First-principles data

Within DFT (PBEsol), Nb3CN in R3m is found to have a formation energy of -0.84 eV/atom.